We ran r2SCAN+rVV10//rev-vdW-DF2 on the reaction Rh(CH2CHCH2)(CO)2(g) + 17/4 O2(g) → Rh(s) + 3 CO2(g) + 2 CO(g) + 5/2 H2O(g) (remark: this method missed its lab check, putting depositions too far uphill) and found that its ΔE$_{el}$ for the reaction is -16.61 eV, its free energy change of the reaction at 200 °C, 1 bar of each gas is -17.87 eV, its free energy change of the reaction at 300 °C, 1 bar of each gas is -18.14 eV and its free energy change of the reaction at 400 °C, 1 bar of each gas is -18.40 eV.

When the reaction Ir(CH2CHCHCH2)Cp(g) + 15/2 chd(g) → Ir(s) + 17/2 C6H6(g) + 4 H2(g) + 3 CH4(g) (chd: 1,3-cyclohexadiene) is calculated with rev-vdW-DF2 (remark: this method missed its lab check, putting depositions too far uphill), the ΔE$_{el}$ for the reaction is -6.46 eV, the free energy change of the reaction at 200 °C, 1 bar of each gas is -11.32 eV, the free energy change of the reaction at 300 °C, 1 bar of each gas is -12.13 eV and the free energy change of the reaction at 400 °C, 1 bar of each gas is -12.96 eV.

When the reaction Ni(iPr-amd)2(g) + 2 SiH4(g) → NiSi2(s) + 2 CH3CH(CH3)NC(CH3)NC(CH3)CH3(g) + 5 H2(g) (iPr-amd: N,N'-diisopropylacetamidinate) is calculated with optB88-vdW//rev-vdW-DF2 (remark: this method missed its lab check, putting depositions too far uphill), the ΔE$_{el}$ for the reaction is -0.24 eV, the free energy change of the reaction at 200 °C, 1 bar of each gas is -3.29 eV, the free energy change of the reaction at 300 °C, 1 bar of each gas is -3.84 eV and the free energy change of the reaction at 400 °C, 1 bar of each gas is -4.39 eV.

When the reaction Ru(EtCp)(dmpd)(g) + 2 CH3OH(g) → Ru(s) + 7 C2H4(g) + 2 CO(g) (dmpd: 2,4-dimethylpentadienyl) is calculated with rev-vdW-DF2 (remark: this method missed its lab check, putting depositions too far uphill), the ΔE$_{el}$ for the reaction is 5.51 eV, the free energy change of the reaction at 200 °C, 1 bar of each gas is 0.19 eV, the free energy change of the reaction at 300 °C, 1 bar of each gas is -0.80 eV and the free energy change of the reaction at 400 °C, 1 bar of each gas is -1.77 eV.

We ran RPBE//rev-vdW-DF2 on the reaction MoO2F2(g) + 2 H2(g) + 2/3 NH3(g) → Mo(s) + 1/3 N2(g) + 2 H2O(g) + 2 HF(g) (remark: this method missed its lab check, putting depositions too far uphill) and found that its ΔE$_{el}$ for the reaction is 1.26 eV, its free energy change of the reaction at 200 °C, 1 bar of each gas is 1.02 eV, its free energy change of the reaction at 300 °C, 1 bar of each gas is 0.91 eV and its free energy change of the reaction at 400 °C, 1 bar of each gas is 0.81 eV.

We ran RPBE//rev-vdW-DF2 on the reaction CoCp(CO)2(g) + 2 Al(C2H5)3(g) → CoAl(s) + Al(C2H5)2Cp(g) + 2 C2H4(g) + 2 C2H6(g) + 2 CO(g) (remark: this method missed its lab check, putting depositions too far uphill) and found that its ΔE$_{el}$ for the reaction is 0.19 eV, its free energy change of the reaction at 200 °C, 1 bar of each gas is -2.40 eV, its free energy change of the reaction at 300 °C, 1 bar of each gas is -2.90 eV and its free energy change of the reaction at 400 °C, 1 bar of each gas is -3.39 eV.

When the reaction Mo((CH3)3CN)2(N(CH3)2)2(g) + 4 SiH3Cl(g) → MoSi2(s) + 2 CH3C(CH2)CH3(g) + 2 CH3NCH2(g) + 2 SiCl2(g) + 8 H2(g) + N2(g) is calculated with r2SCAN+rVV10//rev-vdW-DF2 (remark: this method missed its lab check, putting depositions too far uphill), the ΔE$_{el}$ for the reaction is 5.86 eV, the free energy change of the reaction at 200 °C, 1 bar of each gas is -1.53 eV, the free energy change of the reaction at 300 °C, 1 bar of each gas is -2.85 eV and the free energy change of the reaction at 400 °C, 1 bar of each gas is -4.18 eV.

When the reaction 2 NiCp2(g) + 1/2 Si2Cl6(g) + 7/2 H2(g) → Ni2Si(s) + 4 CpH(g) + 3 HCl(g) is calculated with optB88-vdW//rev-vdW-DF2 (remark: this method missed its lab check, putting depositions too far uphill), the ΔE$_{el}$ for the reaction is -0.97 eV, the free energy change of the reaction at 200 °C, 1 bar of each gas is -1.68 eV, the free energy change of the reaction at 300 °C, 1 bar of each gas is -1.88 eV and the free energy change of the reaction at 400 °C, 1 bar of each gas is -2.07 eV.

We ran r2SCAN+rVV10//rev-vdW-DF2 on the reaction 3 MoO2Cl2(g) + SiCl4(g) + 11 H2(g) → Mo3Si(s) + 10 HCl(g) + 6 H2O(g) (remark: this method missed its lab check, putting depositions too far uphill) and found that its ΔE$_{el}$ for the reaction is 2.73 eV, its free energy change of the reaction at 200 °C, 1 bar of each gas is 2.61 eV, its free energy change of the reaction at 300 °C, 1 bar of each gas is 2.35 eV and its free energy change of the reaction at 400 °C, 1 bar of each gas is 2.12 eV.